Computed values

At the binary-encounter-Bethe (BEB) theory on G0W0 levels//ωB97X-D3(BJ) level, gaseous ZrCl3(NHMe) (name: trichloro(methylamido)zirconium) (remark: not checked against measurements) shows an electron-impact ionization rate constant (Maxwellian EEDF, Te = 2 eV) of 3.9e-16 m³/s, an electron-impact ionization rate constant (Maxwellian EEDF, Te = 3 eV) of 3.7e-15 m³/s, an electron-impact ionization rate constant (Maxwellian EEDF, Te = 5 eV) of 2.6e-14 m³/s and an electron-impact ionization rate constant (Maxwellian EEDF, Te = 10 eV) of 1.4e-13 m³/s.

At the binary-encounter-Bethe (BEB) theory on G0W0 levels//ωB97X-D3(BJ) level, gaseous SH(OEt) (name: ethoxohydridosulfur) (remark: not checked against measurements) shows an electron-impact ionization rate constant (Maxwellian EEDF, Te = 2 eV) of 2.8e-16 m³/s, an electron-impact ionization rate constant (Maxwellian EEDF, Te = 3 eV) of 2.2e-15 m³/s, an electron-impact ionization rate constant (Maxwellian EEDF, Te = 5 eV) of 1.5e-14 m³/s and an electron-impact ionization rate constant (Maxwellian EEDF, Te = 10 eV) of 7.8e-14 m³/s.

At the binary-encounter-Bethe (BEB) theory on G0W0 levels//ωB97X-D3(BJ) level, gaseous W(NtBu)2 (name: bis(tert-butylimido)tungsten) (remark: not checked against measurements; spin-contaminated) shows an electron-impact ionization rate constant (Maxwellian EEDF, Te = 2 eV) of 1.9e-15 m³/s, an electron-impact ionization rate constant (Maxwellian EEDF, Te = 3 eV) of 1.1e-14 m³/s, an electron-impact ionization rate constant (Maxwellian EEDF, Te = 5 eV) of 5.7e-14 m³/s and an electron-impact ionization rate constant (Maxwellian EEDF, Te = 10 eV) of 2.6e-13 m³/s.

According to binary-encounter-Bethe (BEB) theory on Hartree-Fock orbitals with an ωB97M-V threshold, gaseous Ni(OH) (name: hydroxonickel) (remark: not checked against measurements; Hartree-Fock's electronic state differs from DFT's, so it's rougher) has an electron-impact ionization rate constant (Maxwellian EEDF, Te = 2 eV) of 2.9e-16 m³/s, an electron-impact ionization rate constant (Maxwellian EEDF, Te = 3 eV) of 1.8e-15 m³/s and an electron-impact ionization rate constant (Maxwellian EEDF, Te = 10 eV) of 4e-14 m³/s.

According to binary-encounter-Bethe (BEB) theory on G0W0 levels//ωB97X-D3(BJ), gaseous SnF4(NHMe2) (name: (dimethylamine)tetrafluorotin) (remark: not checked against measurements) has an electron-impact ionization rate constant (Maxwellian EEDF, Te = 2 eV) of 7e-17 m³/s, an electron-impact ionization rate constant (Maxwellian EEDF, Te = 3 eV) of 1e-15 m³/s, an electron-impact ionization rate constant (Maxwellian EEDF, Te = 5 eV) of 1.1e-14 m³/s and an electron-impact ionization rate constant (Maxwellian EEDF, Te = 10 eV) of 7.6e-14 m³/s.

At the binary-encounter-Bethe (BEB) theory on G0W0 levels//ωB97X-D3(BJ) level, gaseous GeCl2Br2 (name: dibromodichlorogermane) (remark: not checked against measurements) shows an electron-impact ionization rate constant (Maxwellian EEDF, Te = 2 eV) of 3.5e-16 m³/s, an electron-impact ionization rate constant (Maxwellian EEDF, Te = 3 eV) of 3.5e-15 m³/s, an electron-impact ionization rate constant (Maxwellian EEDF, Te = 5 eV) of 2.5e-14 m³/s and an electron-impact ionization rate constant (Maxwellian EEDF, Te = 10 eV) of 1.3e-13 m³/s.

At the binary-encounter-Bethe (BEB) theory on G0W0 levels//ωB97X-D3(BJ) level, gaseous TiCl2I (name: dichloroiodotitanium) (remark: not checked against measurements) shows an electron-impact ionization rate constant (Maxwellian EEDF, Te = 2 eV) of 4.7e-16 m³/s, an electron-impact ionization rate constant (Maxwellian EEDF, Te = 3 eV) of 4e-15 m³/s, an electron-impact ionization rate constant (Maxwellian EEDF, Te = 5 eV) of 2.5e-14 m³/s and an electron-impact ionization rate constant (Maxwellian EEDF, Te = 10 eV) of 1.2e-13 m³/s.

According to binary-encounter-Bethe (BEB) theory on G0W0 levels//ωB97X-D3(BJ), gaseous TeMe2 (name: dimethyltellurium) (remark: not checked against measurements) has an electron-impact ionization rate constant (Maxwellian EEDF, Te = 2 eV) of 1e-15 m³/s, an electron-impact ionization rate constant (Maxwellian EEDF, Te = 3 eV) of 5.7e-15 m³/s, an electron-impact ionization rate constant (Maxwellian EEDF, Te = 5 eV) of 2.7e-14 m³/s and an electron-impact ionization rate constant (Maxwellian EEDF, Te = 10 eV) of 1.1e-13 m³/s.

At the binary-encounter-Bethe (BEB) theory on G0W0 levels//ωB97X-D3(BJ) level, gaseous CdS (name: cadmium monosulfide) (remark: not checked against measurements) shows an electron-impact ionization rate constant (Maxwellian EEDF, Te = 2 eV) of 1.1e-15 m³/s, an electron-impact ionization rate constant (Maxwellian EEDF, Te = 3 eV) of 6.1e-15 m³/s, an electron-impact ionization rate constant (Maxwellian EEDF, Te = 5 eV) of 2.7e-14 m³/s and an electron-impact ionization rate constant (Maxwellian EEDF, Te = 10 eV) of 1e-13 m³/s.

According to binary-encounter-Bethe (BEB) theory on G0W0 levels//ωB97X-D3(BJ), gaseous W(C6H6)(CO)2 (name: (benzene)dicarbonyltungsten) (remark: not checked against measurements) has an electron-impact ionization rate constant (Maxwellian EEDF, Te = 2 eV) of 2.5e-15 m³/s, an electron-impact ionization rate constant (Maxwellian EEDF, Te = 3 eV) of 1.2e-14 m³/s, an electron-impact ionization rate constant (Maxwellian EEDF, Te = 5 eV) of 5.4e-14 m³/s and an electron-impact ionization rate constant (Maxwellian EEDF, Te = 10 eV) of 2.2e-13 m³/s.

According to binary-encounter-Bethe (BEB) theory on G0W0 levels//ωB97X-D3(BJ), gaseous MoCpH (name: (cyclopentadienyl)hydridomolybdenum) (remark: not checked against measurements; a ground state's spin is unsure) has an electron-impact ionization rate constant (Maxwellian EEDF, Te = 2 eV) of 1.9e-15 m³/s, an electron-impact ionization rate constant (Maxwellian EEDF, Te = 3 eV) of 9.5e-15 m³/s, an electron-impact ionization rate constant (Maxwellian EEDF, Te = 5 eV) of 4.3e-14 m³/s and an electron-impact ionization rate constant (Maxwellian EEDF, Te = 10 eV) of 1.7e-13 m³/s.

At the binary-encounter-Bethe (BEB) theory on G0W0 levels//ωB97X-D3(BJ) level, gaseous SiCl3(NHtBu) (name: (tert-butylamino)trichlorosilane) (remark: not checked against measurements) shows an electron-impact ionization rate constant (Maxwellian EEDF, Te = 2 eV) of 4.2e-16 m³/s, an electron-impact ionization rate constant (Maxwellian EEDF, Te = 3 eV) of 4.2e-15 m³/s, an electron-impact ionization rate constant (Maxwellian EEDF, Te = 5 eV) of 3.1e-14 m³/s and an electron-impact ionization rate constant (Maxwellian EEDF, Te = 10 eV) of 1.8e-13 m³/s.

According to binary-encounter-Bethe (BEB) theory on G0W0 levels//ωB97X-D3(BJ), gaseous Te(OH)(OtBu) (name: (tert-butoxo)(hydroxo)tellurium) (remark: not checked against measurements) has an electron-impact ionization rate constant (Maxwellian EEDF, Te = 2 eV) of 8e-16 m³/s, an electron-impact ionization rate constant (Maxwellian EEDF, Te = 3 eV) of 5.3e-15 m³/s, an electron-impact ionization rate constant (Maxwellian EEDF, Te = 5 eV) of 3e-14 m³/s and an electron-impact ionization rate constant (Maxwellian EEDF, Te = 10 eV) of 1.5e-13 m³/s.

According to binary-encounter-Bethe (BEB) theory on G0W0 levels//ωB97X-D3(BJ), gaseous WSCl2 (name: dichlorosulfidotungsten) (remark: not checked against measurements; a ground state's spin is unsure) has an electron-impact ionization rate constant (Maxwellian EEDF, Te = 2 eV) of 4.9e-16 m³/s, an electron-impact ionization rate constant (Maxwellian EEDF, Te = 3 eV) of 4e-15 m³/s, an electron-impact ionization rate constant (Maxwellian EEDF, Te = 5 eV) of 2.5e-14 m³/s and an electron-impact ionization rate constant (Maxwellian EEDF, Te = 10 eV) of 1.2e-13 m³/s.

At the binary-encounter-Bethe (BEB) theory on G0W0 levels//ωB97X-D3(BJ) level, gaseous Mo(CF3)Cl5 (name: pentachloro(trifluoromethyl)molybdenum) (remark: not checked against measurements) shows an electron-impact ionization rate constant (Maxwellian EEDF, Te = 2 eV) of 4.3e-16 m³/s, an electron-impact ionization rate constant (Maxwellian EEDF, Te = 3 eV) of 4.2e-15 m³/s, an electron-impact ionization rate constant (Maxwellian EEDF, Te = 5 eV) of 3.1e-14 m³/s and an electron-impact ionization rate constant (Maxwellian EEDF, Te = 10 eV) of 1.7e-13 m³/s.

According to binary-encounter-Bethe (BEB) theory on G0W0 levels//ωB97X-D3(BJ), gaseous AsMe2(OtBu) (name: (tert-butoxy)dimethylarsine) (remark: not checked against measurements) has an electron-impact ionization rate constant (Maxwellian EEDF, Te = 2 eV) of 6.2e-16 m³/s, an electron-impact ionization rate constant (Maxwellian EEDF, Te = 3 eV) of 4.9e-15 m³/s, an electron-impact ionization rate constant (Maxwellian EEDF, Te = 5 eV) of 3.2e-14 m³/s and an electron-impact ionization rate constant (Maxwellian EEDF, Te = 10 eV) of 1.7e-13 m³/s.